Simulation summary

[HSE06] Li2NbSe4V (space group P-6m2, No. 187): a = 3.439 Å, unit-cell edge length c = 13.44 Å
[HSE06] AuCs2CuI6 (space group I4/mmm, No. 139), (100) surface, 8.1 Å film: electron affinity (EA) = 4.73 eV
[HSE06] Si3Ti2 (space group Fmmm, No. 69), point defect H_i[0], 30-atom cell, Si-rich (remark: doubtful: it includes the strain energy of another functional's geometry): E_form = 0.58 eV
[r2SCAN] Ge2Si2C (space group Cm): formation enthalpy = 0.27 eV per atom
[optB88-vdW] BaF6KV (space group P3m1, No. 156), point defect v_F[0] (site 2 of 2), 27-atom cell: total spin magnetic moment of the cell = 7 μ_B, highest spin magnetic moment among all atomic sites = 2.280 μ_B
[PBEsol] Cd2HgMgTe4 (space group R3m, No. 160): formation enthalpy = -0.43 eV per atom
[r2SCAN] LiO2RbZn (space group C2/m, No. 12), (100) surface, 14.3 Å film: surface energy γ = 0.63 J/m^2
[PBEsol] SeTeU (space group Pnma, No. 62), (110) surface, 3.7 Å film: VBM depth below vacuum = 4.75 eV
[SevenNet-0 (machine-learned potential)] Ba2O9Ti5 (space group P4/mmm, No. 123), point defect V_Ba[0], 32-atom cell, from the pure elements: E_form = 3.87 eV
[PBEsol] Sc2AsSe (space group R-3m): frequency of the lowest Γ-point optical mode (negative values denote imaginary frequencies) = 161.7 cm-1
[HSE06] AuCu4HgS8Sb2 (space group Amm2, No. 38) (remark: doubtful: it includes the strain energy of another functional's geometry): ΔH_mix relative to AuCu2SbS4 (I-42m) and HgCu2SbS4 (I-42m) = 12.73 meV per atom
[HSE06] LaO8Sr2Y (space group Cm, No. 8) (remark: doubtful: this method may have relaxed the cell to another structure than the given one): mean density of states in a window of roughly ±0.4 eV centred on E_F = 0.166 states/eV per atom